Compound; System; Method; Remark; Result
amorphous SiO₂ with 4.1 OH/nm²; reaction O-H* + NiCp2 → O-Ni(C5H5)* + CpH (NiCp2 = bis(cyclopentadienyl)nickel), 10 Pa gas pressure, 1.45 nm² cell; transition-state theory on optB88-vdW//r²SCAN+rVV10; "not checked against measurements; its electronic state is in doubt; one patch of a glass that a learned potential made; the reference surface relaxed to a lower form; the slab has a lower form"; "−kB d ln k_des/d(1/T) of the gaseous product at 250 °C 0.77 eV; 250 °C desorption rate constant of the gaseous product, as log10(k/s⁻¹) 9.3"
amorphous Al₂O₃ with 7.2 OH/nm²; reaction O-H* + SiMe3(NMe2) → O-SiMe3* + HNMe2 (SiMe3(NMe2) = (dimethylamino)trimethylsilane), 10 Pa gas pressure, 1.11 nm² cell; transition-state theory on r²SCAN+rVV10; "not checked against measurements; one patch of a glass that a learned potential made; the slab has a lower form"; "−kB d ln k_des/d(1/T) of the gaseous product at 250 °C 0.74 eV; log10 of the prefactor of desorption of the gaseous product in s⁻¹ at 250 °C 17.3; 250 °C desorption rate constant of the gaseous product, as log10(k/s⁻¹) 10.2"
clean Mo(110); "reaction C4H10N* + H2 → BuNH2 + H* at a full inhibitor layer of butylamine (bound by BuNH2 → C4H10N* + ½ H2; 5.9 per nm²), 10 Pa gas pressure, 1.54 nm² cell"; transition-state theory on rev-vdW-DF2//r²SCAN+rVV10; r2SCAN+rVV10 missed its lab check on layers' densities and losses; "−kB d ln k_des/d(1/T) of the gaseous product at 250 °C 0.95 eV; 250 °C desorption rate constant of the gaseous product, as log10(k/s⁻¹) 8.8"
amorphous HfO₂ surface with 6.7 F atoms per nm²; "reaction [C4H9S]* + MoO2Cl2 → Cl* + [C4H9S]MoO2Cl at a full inhibitor layer of butanethiol (bound by BuSH + F* → C4H9S* + HF; 4.2 per nm²), less one molecule per cell,, 10 Pa gas pressure, 1.19 nm² cell"; transition-state theory on HSE06-D3(BJ)//r²SCAN+rVV10; "not checked against measurements; one patch of a glass that a learned potential made; other bonds change too; the slab has a lower form; with estimated vibrations"; "−kB d ln k_des/d(1/T) of the gaseous product at 400 °C 1.30 eV; 400 °C desorption rate constant of the gaseous product, as log10(k/s⁻¹) 9.8"
amorphous MoO3 with 4.1 OH per nm² (a model of molybdenum's native oxide), carrying the product of Mo(MeCp)(CO)2(NO) → Mo(MeCp)(CO)(NO)* + CO; reaction Mo(MeCp)(CO)(NO)* + H2 → MoH(CO)(NO)* + MeCpH, 10 Pa gas pressure, 1.46 nm² cell; transition-state theory on rev-vdW-DF2//r²SCAN+rVV10; "not checked against measurements; its electronic state is in doubt; one patch of a glass that a learned potential made; the precursor's own reaction is doubtful"; "−kB d ln k_des/d(1/T) of the gaseous product at 250 °C 0.88 eV; 250 °C desorption rate constant of the gaseous product, as log10(k/s⁻¹) 9.4"
β-Si3N4(0001) with 6.0 OH and 6.0 NH per nm², carrying the product of O-H* + Ru(dmpd)2 → O-Ru(dmpd)* + Hdmpd; reaction Ru(dmpd)* + H2 → RuH* + Hdmpd, 10 Pa gas pressure, 1.50 nm² cell; transition-state theory on r²SCAN+rVV10; "not checked against measurements; the precursor's own reaction is doubtful; the slab has a lower form"; "−kB d ln k_des/d(1/T) of the gaseous product at 250 °C 2.80 eV; log10 of the prefactor of desorption of the gaseous product in s⁻¹ at 250 °C 20.8; 250 °C desorption rate constant of the gaseous product, as log10(k/s⁻¹) -6.1"
amorphous WO₃ with 4.1 OH/nm² (model of the native oxide on W); "reaction O-H* + MoCl5 → O-MoCl4* + HCl at a full inhibitor layer of trimethoxy(propyl)silane (bound by Si(nPr)(OMe)3 + H* → SiC5H13O2* + CH4O; 2.0 per nm²), 10 Pa gas pressure, 1.46 nm² cell"; transition-state theory on HSE06-D3(BJ)//r²SCAN+rVV10; "not checked against measurements; a surface atom is drawn up, over an unknown barrier; one patch of a glass that a learned potential made; with estimated vibrations"; "−kB d ln k_des/d(1/T) of the gaseous product at 400 °C 0.57 eV; 400 °C desorption rate constant of the gaseous product, as log10(k/s⁻¹) 10.5"